Calculated properties

Formula  Symmetry  Theory  Remark  Result
Zn₂Cr₇Se₃S₆  No. 162  r²SCAN  -  heat of formation -0.77 eV/atom
Co₂AlSi₂(11-20) [P-3m1] on an Y₂S₃(10-1) [P2₁/m] substrate  -  r2SCAN+rVV10 with HSE06 band edges  this method failed a lab check: a barrier's change between two metals on one substrate  n-SBH 0.941 eV; p-SBH 1.40 eV
CaF₂(111) [Fm-3m]/InSe(0001) [R3m] junction  -  r2SCAN+rVV10  -  work of separation per unit area 0.329 J/m^2; shortest interatomic distance across the interface 3.26 Å; interfacial dipole energy 0.125 eV
HfN(100) [Fm-3m]/BeO(10-10) [P6₃mc] junction, fit 2  -  r2SCAN+rVV10  this method failed a lab check: work of separation  work of separation per unit area 0.930 J/m^2
BaCdPF  No. 129  r2SCAN+rVV10  -  crystal density 5.64 g/cm3; energy above the convex hull of competing phases -18 meV/atom; E_coh 4.07 eV/atom
Fm-3m SrCl2(111) on P-3m1 Ge2Sb2Te5(0001)  -  r2SCAN+rVV10 with HSE06 band edges  -  valence band offset Ev(SrCl₂) − Ev(Ge₂Sb₂Te₅) -3.31 eV; conduction band offset Ec(SrCl₂) − Ec(Ge₂Sb₂Te₅) 3.00 eV
amorphous SiO2/HfO2 with an oxide layer of W  -  r²SCAN  a learned potential made the glass  energy per cation relative to the crystalline oxide 0.203 eV
CoSi₂(111) [Fm-3m] on a Sc₂Te₃(001) [Fddd] substrate  -  r2SCAN+rVV10 with HSE06 band edges  this method failed a lab check: a barrier's change between two metals on one substrate  n-SBH 0.182 eV; p-SBH 0.147 eV
Ti₃AlC(100) [Pm-3m]/NaBr(100) [Fm-3m] junction  -  r2SCAN+rVV10  this method failed a lab check: work of separation  work of separation per unit area 0.834 J/m^2
Mo₃Te₄(10-11) [R-3]/AlN(11-20) [P6₃mc] junction  -  r2SCAN+rVV10  this method failed a lab check: work of separation  work of separation per unit area 0.856 J/m^2
Fm-3m SrF2(111) on Fm-3m Cs2SnCl6(111)  -  r2SCAN+rVV10  -  work of separation per unit area 0.291 J/m^2; shortest interatomic distance across the interface 2.77 Å; interfacial dipole energy 0.616 eV
MgAl₂O₄(111) [Fd-3m]/SrCO₃(001) [Pnma] junction  -  r2SCAN+rVV10  -  work of separation per unit area 2.07 J/m^2; shortest interatomic distance across the interface 1.80 Å; interfacial dipole energy 0.969 eV
ZnGa₂GeP₄  No. 121  r²SCAN  -  volume per atom 20.1 Å^3/atom
Ag(111)/CaWO₄(112) interface  -  r2SCAN+rVV10 with HSE06 band edges  -  n-SBH 1.37 eV
rocksalt indium monotelluride (210) surface  -  r2SCAN+rVV10  -  E_vac − EF 4.44 eV
P-6m2 NbN(10-12) on Fm-3m CaS(100), fit 2  -  r2SCAN+rVV10  -  shortest interatomic distance across the interface 2.37 Å; interfacial dipole energy 1.39 eV